Computed values

According to HSE06, BeHg3S2Se2 (Fmm2) (biaxially strained by -1% in the (001) plane) has a lowest ω_opt(Γ) (< 0 if imaginary) of 27.15 cm⁻¹. According to HISS, intermetallic Ca2Cu3 (P-3m1) has a calculated VBM–CBM gap of 0.00 eV. At the r2SCAN level, the manganese palladium bismuth antimonide Mn4Pd4BiSb3 (P-43m) shows a highest spin moment of any atom of 4.311 Bohr magnetons, a ν (Hill average) of 0.370, a longitudinal acoustic velocity (polycrystalline average) of 4.061 km/s, a transverse wave speed cT in a polycrystalline solid of 1.844 km/s and a θD from the mean sound velocity of 226.9 K. According to HSE06, the potassium sodium vanadium oxide KNa2VO4 (I-42m) has a lowest ω_opt(Γ) (< 0 if imaginary) of 97.14 cm⁻¹. According to PET-OMat-S+D3(BJ) (machine-learned potential), Cd3ZnSTe3 (R3m) (biaxially strained by +3% in the (11-20) plane) has an E_strain of 12.74 meV/atom and an average in-plane normal stress (+ tensile, − compressive) of 2.189 GPa. At the PBEsol level, intermetallic In2Mg (C2/m) shows an average volume per atom of 23.6 A^3/atom. At the PET-OMat-S (machine-learned potential) level, Cd3PbSn2Se4Te2 (C2) (remark: doubtful: the cell and its end members may not have kept one structure) shows an energy relative to the composition-weighted average of Pb2SnSe2Te and Cd2SnSe2Te in their Immm forms of 6.311 meV/atom. According to PET-MAD-S 1.6+D3(BJ) (machine-learned potential), the indium selenide InSe (C2/m) (biaxially strained by +0.75% in the (100) plane) (remark: doubtful: it relaxed to a cell whose proportions differ from the given one's by over 8%) has an average volume per atom of 27.2 A^3/atom. At the PBEsol level, Li2Be2PSb (P4mm) shows a calculated VBM–CBM gap of 0.54 eV. According to MS2, Ti2N2O (I4/mmm) (cell parameters taken from Zr2N2O) has a calculated Eg^dir of 1.406 eV. According to PET-OMAD-S+D3(BJ) (machine-learned potential), 2H-AgAlO2 (uniaxially strained by +0.75% along [1-100]) has an E_strain of 0.507 meV/atom and a uniaxial stress (tension positive) of 2.044 GPa. At the r2SCAN+SOC level, the hafnium nickel germanide Hf6NiGe2 (P-62m) (uniaxially strained by -1% along [0001]) shows an average volume per atom of 18.8 A^3/atom. At the r2SCAN level, the iridium germanide IrGe (Pnma) shows an electronic density of states near the Fermi level (within about 0.4 eV) of 0.481 states/eV per atom. At the OFR2 level, intermetallic AgCu (Pm-3m) shows an electronic density of states near the Fermi level (within about 0.2 eV) of 0.306 states/eV per atom. According to PBEsol, Sc2ZrZnCu2Al3 (Amm2) has a compression modulus of 108 GPa. According to r2SCAN, Mg3ZnTe4 (P-43m) has a mass density of 4.154 g cm⁻³, an average distance from each atom to its closest neighbor of 2.720 angstrom, an a of 6.377 angstrom and an average nearest-neighbor distance at the 4-coordinate Te site of 2.762 angstrom.